Relaxed structures from a DFT study of W substituting for Ru at the Σ7 (321)[-111] symmetric tilt grain boundary in CsCl-type RuAl

They can include metastable forms and reference structures, such as a clean host or a free molecule. Learned potentials proposed many of the starting structures, and made any amorphous part.

A periodic cell (Al90Ru89W), relaxed in r2SCAN with the first 24 atoms held:
180
Lattice="8.6113 -6.4441 0 6.889 6.4441 0 0 0 24.3946" pbc="T T T"
Ru 3.424 -1.049 1.202
Ru 8.591 -1.049 1.202
Ru 13.757 -1.049 1.202
Al 6.037 -1.088 1.291
Al 11.203 -1.088 1.291
Al 7.759 5.356 1.291
Al 5.936 -0.895 22.916
Al 11.103 -0.895 22.916
Al 7.659 5.549 22.916
Ru 3.324 -0.909 22.984
Ru 8.491 -0.909 22.984
Ru 13.658 -0.909 22.984
Al 4.276 -3.051 24.081
Al 9.443 -3.051 24.081
Al 5.999 3.393 24.081
Ru 6.864 -3.088 24.207
Ru 12.03 -3.088 24.207
Ru 8.586 3.356 24.207
Al 7.646 -5.486 24.324
Al 4.201 0.958 24.324
Al 9.368 0.958 24.324
Ru 1.652 1.001 24.379
Ru 6.818 1.001 24.379
Ru 11.985 1.001 24.379
Ru 8.757 -5.126 2.072
Ru 5.312 1.316 2.072
Ru 10.479 1.317 2.073
Al 2.763 1.313 2.181
Al 7.929 1.312 2.181
Al 13.096 1.313 2.18
Ru 5.096 -2.876 2.708
Ru 10.263 -2.877 2.707
Ru 6.817 3.567 2.705
Al 7.684 -2.845 2.759
Al 4.239 3.598 2.757
Al 9.406 3.599 2.758
Ru 1.738 -0.54 3.617
Al 4.333 -0.541 3.631
Ru 6.905 -0.54 3.619
Al 9.5 -0.539 3.628
Ru 12.072 -0.54 3.617
Al 14.667 -0.54 3.629
Ru 6.958 -4.655 4.456
Al 9.549 -4.668 4.481
Ru 3.515 1.788 4.457
Al 6.104 1.776 4.481
Ru 8.68 1.789 4.457
Al 11.271 1.777 4.481
Ru 3.451 -2.376 5.174
Al 6.02 -2.381 5.162
Ru 8.619 -2.374 5.173
Al 11.185 -2.383 5.157
Ru 5.174 4.069 5.172
Al 7.739 4.062 5.154
Al 2.617 -0.07 6.004
Ru 5.202 -0.069 6.008
Al 7.784 -0.07 6.006
Ru 10.368 -0.069 6.006
Al 12.95 -0.069 6.004
Ru 6.923 6.375 6.007
Al 7.822 -4.198 6.848
Ru 10.394 -4.206 6.843
Ru 6.951 2.24 6.841
Ru 12.117 2.239 6.843
Al 4.382 2.244 6.854
Al 9.546 2.239 6.853
Al 4.318 -1.91 7.553
Ru 6.911 -1.917 7.573
Al 9.486 -1.907 7.552
Ru 12.074 -1.92 7.562
Al 6.037 4.534 7.552
Ru 8.628 4.522 7.56
Al 0.896 0.382 8.389
Ru 3.49 0.396 8.388
Al 6.065 0.384 8.395
Ru 8.65 0.393 8.395
Al 11.228 0.381 8.388
Ru 13.822 0.399 8.388
Al 6.158 -3.712 9.238
Al 11.328 -3.72 9.234
Al 7.881 2.726 9.242
Ru 8.722 -3.72 9.264
Ru 5.285 2.72 9.275
Ru 10.448 2.72 9.268
Al 2.528 -1.465 9.881
Al 7.71 -1.46 9.918
Al 12.869 -1.466 9.877
Ru 5.14 -1.482 9.961
Ru 10.306 -1.486 9.966
Ru 6.855 4.966 9.959
Al 7.841 -5.505 10.707
Al 4.394 0.923 10.706
Al 9.565 0.915 10.691
Ru 1.836 0.949 10.771
Ru 7.001 0.947 10.788
Ru 12.171 0.954 10.774
Al 9.491 -3.358 11.865
Al 11.219 3.082 11.912
Ru 3.468 3.103 12.03
Al 6.046 3.079 11.972
Ru 8.617 3.147 11.989
Ru 6.902 -3.325 12.058
Ru 3.473 -0.956 12.147
Al 6.08 -0.923 12.101
Al 11.323 -0.941 12.076
Ru 13.842 -0.949 12.134
Al 7.816 5.538 12.113
Ru 8.733 -0.947 12.244
Ru 6.924 1.036 13.41
Ru 12.078 1.015 13.407
Ru 1.749 1.068 13.393
Al 9.479 1.212 13.388
Al 7.765 -5.36 13.493
Al 4.314 1.064 13.482
Ru 4.963 -1.36 14.256
Al 7.377 -1.375 14.31
W 10.002 -1.326 14.324
Al 12.791 -1.333 14.335
Ru 6.763 5.109 14.272
Al 2.387 -1.311 14.361
Ru 8.76 -3.465 14.89
Ru 5.248 2.858 14.902
Ru 10.39 2.877 14.929
Al 11.326 -3.675 14.982
Al 6.076 -3.633 14.985
Al 7.816 2.83 14.982
Ru 8.684 0.405 15.711
Al 0.851 0.533 15.826
Ru 3.439 0.513 15.825
Al 6.001 0.525 15.826
Ru 13.789 0.535 15.813
Al 11.244 0.625 15.873
Ru 11.934 -1.765 16.578
Al 4.237 -1.777 16.702
Ru 6.832 -1.789 16.65
Ru 8.548 4.649 16.658
Al 5.949 4.658 16.675
Al 9.365 -1.82 16.865
Al 7.755 -4.066 17.378
Ru 10.323 -4.081 17.381
Al 4.306 2.396 17.355
Ru 6.88 2.364 17.371
Al 9.472 2.367 17.354
Ru 12.053 2.398 17.411
Ru 8.573 -6.372 18.205
Al 2.55 0.069 18.215
Ru 5.136 0.083 18.21
Al 7.722 0.075 18.203
Ru 10.301 0.082 18.21
Al 12.882 0.074 18.205
Al 11.125 -2.232 19.045
Ru 5.097 4.216 19.037
Al 7.669 4.212 19.047
Ru 3.374 -2.235 19.058
Al 5.947 -2.218 19.06
Ru 8.531 -2.243 19.12
Ru 6.87 -4.509 19.779
Al 9.463 -4.539 19.767
Ru 3.423 1.933 19.772
Al 6.01 1.925 19.764
Ru 8.585 1.937 19.77
Al 11.176 1.917 19.775
Ru 1.676 -0.386 20.599
Al 4.268 -0.362 20.593
Ru 6.844 -0.378 20.599
Ru 12.009 -0.386 20.594
Al 14.598 -0.367 20.59
Al 9.442 -0.35 20.598
Al 4.176 3.739 21.447
Ru 5.047 -2.694 21.476
Al 7.606 -2.717 21.493
Ru 10.215 -2.695 21.474
Al 9.339 3.735 21.457
Ru 6.772 3.753 21.471
Al 2.627 1.49 22.096
Al 7.791 1.493 22.097
Al 12.954 1.48 22.096
Ru 8.636 -4.95 22.18
Ru 5.19 1.5 22.179
Ru 10.355 1.501 22.183

A periodic cell (Al90Ru89W), relaxed in r2SCAN with the first 24 atoms held:
180
Lattice="8.6113 -6.4441 0 6.889 6.4441 0 0 0 24.3946" pbc="T T T"
Ru 3.424 -1.049 1.202
Ru 8.591 -1.049 1.202
Ru 13.757 -1.049 1.202
Al 6.037 -1.088 1.291
Al 11.203 -1.088 1.291
Al 7.759 5.356 1.291
Al 5.936 -0.895 22.916
Al 11.103 -0.895 22.916
Al 7.659 5.549 22.916
Ru 3.324 -0.909 22.984
Ru 8.491 -0.909 22.984
Ru 13.658 -0.909 22.984
Al 4.276 -3.051 24.081
Al 9.443 -3.051 24.081
Al 5.999 3.393 24.081
Ru 6.864 -3.088 24.207
Ru 12.03 -3.088 24.207
Ru 8.586 3.356 24.207
Al 7.646 -5.486 24.324
Al 4.201 0.958 24.324
Al 9.368 0.958 24.324
Ru 1.652 1.001 24.379
Ru 6.818 1.001 24.379
Ru 11.985 1.001 24.379
Ru 8.762 -5.128 2.072
Ru 5.316 1.316 2.071
Ru 10.484 1.315 2.076
Al 2.767 1.311 2.184
Al 7.933 1.309 2.182
Al 13.101 1.316 2.181
Ru 5.101 -2.878 2.705
Ru 10.268 -2.878 2.705
Ru 6.823 3.564 2.705
Al 7.691 -2.84 2.764
Al 4.242 3.596 2.756
Al 9.411 3.599 2.76
Ru 1.744 -0.541 3.622
Al 4.338 -0.539 3.636
Ru 6.905 -0.539 3.621
Al 9.499 -0.547 3.633
Ru 12.075 -0.537 3.617
Al 14.67 -0.541 3.622
Al 9.56 -4.661 4.479
Ru 6.968 -4.647 4.457
Ru 3.519 1.787 4.461
Al 6.107 1.773 4.482
Ru 8.689 1.787 4.454
Al 11.28 1.783 4.489
Ru 3.457 -2.371 5.176
Al 6.024 -2.379 5.165
Ru 8.625 -2.378 5.189
Al 11.186 -2.388 5.154
Ru 5.177 4.07 5.163
Al 7.746 4.059 5.158
Al 2.637 -0.063 6.031
Ru 5.207 -0.069 6.023
Al 7.792 -0.072 6.005
Ru 10.379 -0.07 6.007
Al 12.975 -0.04 5.992
Ru 6.937 6.382 5.988
Ru 6.955 2.233 6.837
Al 9.556 2.239 6.85
Al 7.847 -4.203 6.875
Ru 10.399 -4.214 6.856
Al 4.386 2.228 6.857
Ru 12.131 2.25 6.856
Ru 12.118 -1.872 7.524
Al 6.069 4.551 7.517
Al 4.332 -1.894 7.559
Ru 6.937 -1.931 7.582
Al 9.512 -1.927 7.563
Ru 8.65 4.522 7.565
Al 0.887 0.342 8.35
Al 6.078 0.379 8.399
Ru 8.67 0.378 8.386
Al 11.242 0.377 8.394
Ru 13.845 0.411 8.4
Ru 3.451 0.412 8.526
Al 11.432 -3.612 9.097
Al 7.91 2.702 9.209
Ru 5.324 2.758 9.25
Al 6.205 -3.738 9.264
Ru 10.486 2.712 9.263
Ru 8.883 -3.855 9.491
Al 2.506 -1.555 9.884
Al 7.715 -1.5 9.902
Al 12.859 -1.415 9.881
Ru 6.85 4.94 9.946
Ru 5.166 -1.517 9.963
Ru 10.307 -1.499 9.962
Al 4.603 0.943 10.705
Al 9.59 0.93 10.692
Al 7.721 -5.6 10.768
Ru 7.056 0.96 10.787
Ru 12.125 0.974 10.815
W 1.922 1.135 10.924
Ru 3.38 3.055 11.913
Ru 3.386 -0.838 12.026
Al 6.048 3.077 11.986
Ru 6.87 -3.332 12.093
Al 6.048 -0.921 12.122
Ru 8.592 -0.88 12.127
Al 11.201 -0.922 12.132
Ru 8.629 3.084 12.066
Al 11.202 3.177 12.054
Al 7.718 5.425 12.125
Ru 13.727 -1.019 12.177
Al 9.415 -3.204 12.401
Ru 1.663 1.006 13.381
Ru 12.054 1.044 13.422
Ru 6.883 1.051 13.413
Al 7.7 -5.416 13.518
Al 4.271 1.026 13.488
Al 9.46 1.041 13.502
Al 2.453 -1.359 14.297
Ru 5.04 -1.372 14.267
Al 7.595 -1.339 14.346
Ru 10.215 -1.344 14.302
Ru 6.768 5.116 14.308
Al 12.75 -1.291 14.415
Ru 8.621 -3.596 14.942
Ru 10.376 2.846 14.913
Ru 5.191 2.872 14.877
Al 6.067 -3.608 14.977
Al 11.215 -3.613 14.982
Al 7.794 2.839 14.962
Ru 3.392 0.527 15.8
Al 5.965 0.523 15.814
Ru 8.562 0.531 15.822
Al 11.145 0.528 15.849
Al 0.808 0.533 15.856
Ru 13.739 0.539 15.855
Ru 8.544 4.663 16.633
Al 4.222 -1.776 16.669
Ru 6.81 -1.782 16.655
Al 9.382 -1.781 16.681
Ru 11.974 -1.794 16.678
Al 5.944 4.66 16.688
Al 4.294 2.374 17.349
Al 7.735 -4.053 17.389
Ru 10.307 -4.068 17.391
Ru 6.856 2.37 17.37
Al 9.454 2.386 17.36
Ru 12.023 2.378 17.386
Ru 8.559 -6.371 18.224
Al 2.535 0.072 18.203
Ru 5.115 0.076 18.207
Al 7.698 0.075 18.21
Ru 10.278 0.077 18.218
Al 12.863 0.073 18.226
Ru 3.373 -2.229 19.046
Al 5.945 -2.231 19.048
Al 7.67 4.208 19.033
Ru 8.54 -2.227 19.056
Al 11.108 -2.231 19.062
Ru 5.096 4.208 19.053
Ru 6.858 -4.51 19.781
Al 9.449 -4.522 19.77
Ru 3.419 1.933 19.77
Al 6.007 1.919 19.761
Ru 8.581 1.935 19.769
Al 11.169 1.923 19.768
Ru 1.668 -0.384 20.591
Al 4.261 -0.364 20.594
Ru 6.833 -0.381 20.594
Al 9.426 -0.362 20.6
Ru 12.001 -0.381 20.601
Al 14.591 -0.366 20.601
Ru 5.047 -2.692 21.471
Al 7.617 -2.706 21.454
Ru 10.215 -2.694 21.475
Al 4.173 3.737 21.455
Al 9.34 3.738 21.45
Ru 6.772 3.751 21.468
Al 2.621 1.486 22.095
Al 7.787 1.489 22.095
Al 12.953 1.491 22.102
Ru 8.63 -4.945 22.178
Ru 5.186 1.5 22.177
Ru 10.35 1.502 22.177

A periodic cell (Al90Ru89W), relaxed in r2SCAN with the first 24 atoms held:
180
Lattice="8.6113 -6.4441 0 6.889 6.4441 0 0 0 24.3946" pbc="T T T"
Ru 3.424 -1.049 1.202
Ru 8.591 -1.049 1.202
Ru 13.757 -1.049 1.202
Al 6.037 -1.088 1.291
Al 11.203 -1.088 1.291
Al 7.759 5.356 1.291
Al 5.936 -0.895 22.916
Al 11.103 -0.895 22.916
Al 7.659 5.549 22.916
Ru 3.324 -0.909 22.984
Ru 8.491 -0.909 22.984
Ru 13.658 -0.909 22.984
Al 4.276 -3.051 24.081
Al 9.443 -3.051 24.081
Al 5.999 3.393 24.081
Ru 6.864 -3.088 24.207
Ru 12.03 -3.088 24.207
Ru 8.586 3.356 24.207
Al 7.646 -5.486 24.324
Al 4.201 0.958 24.324
Al 9.368 0.958 24.324
Ru 1.652 1.001 24.379
Ru 6.818 1.001 24.379
Ru 11.985 1.001 24.379
Ru 8.745 -5.121 2.073
Ru 5.302 1.325 2.073
Ru 10.465 1.327 2.073
Al 2.751 1.317 2.181
Al 7.918 1.321 2.181
Al 13.084 1.321 2.175
Ru 5.076 -2.867 2.707
Ru 10.242 -2.869 2.705
Ru 6.8 3.576 2.712
Al 7.665 -2.838 2.762
Al 4.221 3.605 2.76
Al 9.388 3.606 2.766
Ru 1.718 -0.53 3.622
Al 4.312 -0.528 3.634
Ru 6.882 -0.527 3.62
Al 9.478 -0.526 3.63
Ru 12.05 -0.528 3.615
Al 14.644 -0.531 3.629
Al 9.519 -4.654 4.481
Ru 6.927 -4.644 4.453
Ru 3.487 1.8 4.462
Al 6.077 1.788 4.487
Ru 8.65 1.803 4.464
Al 11.24 1.79 4.482
Ru 3.42 -2.36 5.18
Al 5.989 -2.366 5.16
Ru 8.589 -2.357 5.172
Al 11.153 -2.366 5.152
Ru 5.144 4.078 5.174
Al 7.714 4.075 5.173
Al 2.581 -0.055 6.016
Ru 5.164 -0.053 6.014
Al 7.747 -0.052 6.013
Ru 10.329 -0.052 6.007
Al 12.91 -0.057 5.997
Ru 6.886 6.388 6.001
Al 7.781 -4.175 6.836
Ru 10.356 -4.187 6.84
Ru 12.073 2.26 6.842
Al 4.34 2.253 6.872
Ru 6.907 2.255 6.855
Al 9.503 2.265 6.865
Al 5.996 4.551 7.549
Al 4.272 -1.888 7.566
Ru 6.861 -1.896 7.569
Al 9.436 -1.89 7.557
Ru 12.027 -1.91 7.555
Ru 8.594 4.549 7.588
Al 0.839 0.407 8.375
Ru 3.426 0.415 8.422
Al 6.004 0.405 8.402
Ru 8.603 0.419 8.402
Al 11.182 0.41 8.377
Ru 13.772 0.426 8.37
Al 6.1 -3.693 9.24
Al 11.251 -3.704 9.239
Ru 8.65 -3.704 9.253
Al 7.834 2.749 9.251
Ru 10.405 2.743 9.295
Ru 5.224 2.756 9.313
Al 12.811 -1.403 9.846
Al 2.492 -1.455 9.946
Al 7.649 -1.442 9.9
Ru 10.275 -1.446 9.949
Ru 6.813 4.995 9.948
Ru 5.089 -1.462 9.974
Al 7.736 -5.503 10.692
Al 4.298 0.947 10.723
Al 9.493 0.955 10.717
Ru 1.691 0.953 10.836
Ru 6.916 0.986 10.79
Ru 12.088 0.985 10.788
Al 9.39 -3.229 11.734
Al 11.189 3.168 12.017
Ru 6.857 -3.332 12.059
Ru 13.724 -0.986 12.104
Al 6.055 -0.917 12.12
Ru 8.598 -0.897 12.14
Al 11.197 -0.905 12.118
Al 6.026 3.09 12.059
Ru 8.614 3.087 12.069
Al 7.718 5.438 12.127
Ru 3.399 -0.854 12.216
Ru 3.346 3.067 12.229
W 1.915 1.193 13.291
Al 7.697 -5.506 13.449
Ru 7.028 1.031 13.416
Ru 12.092 1.048 13.401
Al 4.581 1.02 13.496
Al 9.554 1.02 13.521
Ru 5.112 -1.42 14.28
Ru 10.26 -1.385 14.292
Ru 6.795 5.038 14.305
Al 2.447 -1.447 14.357
Al 7.661 -1.389 14.354
Al 12.802 -1.308 14.367
Ru 8.846 -3.745 14.715
Ru 10.452 2.823 14.945
Ru 5.29 2.868 14.942
Al 6.167 -3.646 14.962
Al 7.872 2.791 15.013
Al 11.387 -3.512 15.124
Ru 3.414 0.525 15.69
Al 6.041 0.499 15.822
Ru 8.635 0.492 15.84
Al 11.208 0.501 15.838
Ru 13.81 0.522 15.823
Al 0.85 0.463 15.871
Ru 6.885 -1.815 16.649
Al 4.28 -1.78 16.677
Al 9.462 -1.814 16.674
Ru 12.069 -1.758 16.702
Ru 8.6 4.639 16.662
Al 6.018 4.662 16.722
Al 7.797 -4.084 17.358
Ru 10.349 -4.097 17.371
Al 4.34 2.351 17.366
Ru 6.905 2.351 17.39
Al 9.509 2.361 17.38
Ru 12.081 2.37 17.376
Ru 8.613 -6.377 18.237
Al 2.592 0.065 18.189
Ru 5.159 0.062 18.2
Al 7.746 0.057 18.218
Ru 10.333 0.059 18.221
Al 12.929 0.089 18.23
Al 5.981 -2.242 19.049
Ru 8.577 -2.246 19.037
Al 11.141 -2.254 19.056
Ru 3.41 -2.237 19.051
Ru 5.13 4.202 19.066
Al 7.703 4.193 19.052
Ru 6.896 -4.514 19.778
Al 9.488 -4.526 19.772
Ru 3.45 1.92 19.771
Al 6.035 1.907 19.767
Ru 8.617 1.92 19.78
Al 11.207 1.917 19.764
Ru 1.694 -0.393 20.591
Al 4.286 -0.372 20.594
Ru 6.857 -0.39 20.596
Al 9.446 -0.381 20.598
Ru 12.025 -0.39 20.597
Al 14.617 -0.373 20.608
Al 7.642 -2.707 21.449
Ru 5.07 -2.701 21.475
Ru 10.238 -2.703 21.477
Al 4.191 3.729 21.458
Ru 6.792 3.742 21.475
Al 9.361 3.732 21.453
Al 2.636 1.48 22.092
Al 7.801 1.482 22.097
Al 12.969 1.485 22.097
Ru 8.645 -4.949 22.18
Ru 5.2 1.495 22.18
Ru 10.367 1.494 22.176

A periodic cell (Al90Ru89W), relaxed in r2SCAN with the first 24 atoms held:
180
Lattice="8.6113 -6.4441 0 6.889 6.4441 0 0 0 24.3946" pbc="T T T"
Ru 3.424 -1.049 1.202
Ru 8.591 -1.049 1.202
Ru 13.757 -1.049 1.202
Al 6.037 -1.088 1.291
Al 11.203 -1.088 1.291
Al 7.759 5.356 1.291
Al 5.936 -0.895 22.916
Al 11.103 -0.895 22.916
Al 7.659 5.549 22.916
Ru 3.324 -0.909 22.984
Ru 8.491 -0.909 22.984
Ru 13.658 -0.909 22.984
Al 4.276 -3.051 24.081
Al 9.443 -3.051 24.081
Al 5.999 3.393 24.081
Ru 6.864 -3.088 24.207
Ru 12.03 -3.088 24.207
Ru 8.586 3.356 24.207
Al 7.646 -5.486 24.324
Al 4.201 0.958 24.324
Al 9.368 0.958 24.324
Ru 1.652 1.001 24.379
Ru 6.818 1.001 24.379
Ru 11.985 1.001 24.379
Ru 8.75 -5.119 2.072
Ru 5.308 1.323 2.072
Ru 10.476 1.324 2.073
Al 2.757 1.319 2.178
Al 7.925 1.318 2.18
Al 13.091 1.32 2.181
Ru 5.086 -2.869 2.709
Ru 10.253 -2.869 2.708
Ru 6.808 3.573 2.705
Al 7.675 -2.839 2.762
Al 4.23 3.605 2.76
Al 9.398 3.605 2.762
Ru 1.73 -0.53 3.616
Al 4.325 -0.53 3.635
Ru 6.896 -0.531 3.62
Al 9.49 -0.53 3.631
Ru 12.062 -0.529 3.619
Al 14.658 -0.528 3.631
Al 9.534 -4.657 4.48
Ru 6.944 -4.644 4.461
Ru 3.499 1.798 4.455
Al 6.089 1.785 4.483
Ru 8.667 1.798 4.458
Al 11.258 1.788 4.485
Al 7.723 4.073 5.149
Ru 3.437 -2.363 5.177
Al 6.004 -2.37 5.162
Ru 8.603 -2.362 5.175
Al 11.171 -2.369 5.157
Ru 5.159 4.083 5.171
Al 2.601 -0.056 6.004
Ru 5.188 -0.057 6.016
Al 7.769 -0.055 6.012
Ru 10.352 -0.055 6.009
Al 12.935 -0.055 6.011
Ru 6.908 6.39 6.009
Ru 10.374 -4.186 6.841
Al 4.358 2.263 6.843
Ru 6.931 2.255 6.843
Al 7.805 -4.182 6.859
Al 9.528 2.254 6.857
Ru 12.097 2.255 6.851
Al 6.009 4.555 7.547
Al 4.294 -1.893 7.562
Ru 6.884 -1.902 7.571
Al 9.458 -1.888 7.556
Ru 12.044 -1.902 7.567
Ru 8.598 4.533 7.551
Al 0.882 0.415 8.39
Ru 3.471 0.42 8.385
Al 6.048 0.41 8.414
Ru 8.631 0.417 8.402
Al 11.204 0.401 8.396
Ru 13.803 0.42 8.398
Al 11.288 -3.709 9.239
Al 6.134 -3.696 9.25
Ru 8.706 -3.693 9.284
Al 7.838 2.734 9.251
Ru 10.416 2.742 9.285
Ru 5.238 2.753 9.257
Al 2.488 -1.437 9.843
Al 7.66 -1.441 9.902
Al 12.832 -1.443 9.886
Ru 6.835 5.003 9.945
Ru 5.108 -1.461 9.976
Ru 10.273 -1.467 9.972
Al 7.822 -5.471 10.724
Al 9.529 0.947 10.719
Al 4.369 0.955 10.698
Ru 1.811 0.959 10.803
Ru 6.965 0.95 10.81
Ru 12.144 0.968 10.785
Al 6.04 3.127 11.776
Al 11.209 3.103 11.945
Al 9.493 -3.328 11.962
Ru 6.892 -3.309 12.072
Ru 3.407 -0.984 12.082
Al 6.053 -0.9 12.14
Al 11.245 -0.919 12.111
Ru 13.796 -0.912 12.124
Ru 8.6 3.093 12.12
Al 7.757 5.506 12.132
Ru 8.619 -0.93 12.158
Ru 3.464 3.107 12.191
Al 4.208 0.907 13.431
Ru 1.698 1.024 13.42
Ru 12.082 1.069 13.402
Al 7.742 -5.426 13.501
Al 9.503 1.044 13.491
Ru 6.831 1.155 13.52
Ru 5.08 -1.393 14.288
Ru 10.212 -1.374 14.262
Al 2.481 -1.328 14.346
Al 12.721 -1.26 14.324
Ru 6.717 4.894 14.322
Al 7.608 -1.371 14.36
W 5.456 2.839 14.72
Ru 8.703 -3.624 14.913
Al 11.263 -3.614 14.942
Ru 10.503 2.844 14.917
Al 6.162 -3.636 14.983
Al 8.075 2.821 15.015
Al 0.839 0.497 15.848
Ru 8.603 0.5 15.8
Al 11.177 0.493 15.838
Ru 13.775 0.499 15.823
Ru 3.454 0.558 15.799
Al 6.012 0.397 15.896
Ru 12.042 -1.825 16.621
Ru 8.586 4.664 16.648
Al 4.269 -1.775 16.698
Ru 6.87 -1.829 16.674
Al 9.441 -1.798 16.676
Al 5.992 4.708 16.762
Ru 6.858 2.369 17.292
Al 7.776 -4.095 17.373
Ru 10.338 -4.082 17.376
Al 4.312 2.363 17.392
Al 9.496 2.366 17.379
Ru 12.06 2.359 17.38
Ru 8.601 -6.368 18.239
Al 2.571 0.073 18.212
Ru 5.142 0.067 18.232
Al 7.729 0.072 18.207
Ru 10.309 0.059 18.208
Al 12.893 0.058 18.214
Ru 8.561 -2.236 19.049
Al 11.136 -2.244 19.038
Al 7.691 4.189 19.042
Ru 3.394 -2.236 19.052
Al 5.962 -2.246 19.058
Ru 5.117 4.199 19.062
Ru 6.88 -4.52 19.776
Al 9.476 -4.517 19.771
Ru 3.437 1.926 19.783
Al 6.034 1.917 19.751
Ru 8.597 1.921 19.77
Al 11.188 1.914 19.762
Ru 1.682 -0.39 20.595
Al 4.275 -0.375 20.604
Ru 6.852 -0.388 20.595
Al 9.442 -0.371 20.595
Ru 12.013 -0.388 20.595
Al 14.606 -0.374 20.605
Al 9.351 3.731 21.448
Ru 5.061 -2.702 21.479
Al 7.63 -2.71 21.452
Ru 10.229 -2.697 21.474
Al 4.184 3.734 21.458
Ru 6.786 3.742 21.474
Al 2.628 1.484 22.099
Al 7.798 1.484 22.094
Al 12.962 1.482 22.096
Ru 8.639 -4.948 22.179
Ru 5.197 1.496 22.177
Ru 10.362 1.496 22.179
